Computed values

1. Na2CaTiO4 (I-42m): hybrid DFT (HSE06) theoretical band gap 5.34 eV
2. AlLiC (F-43m): DFT (r2SCAN) theoretical band gap 1.18 eV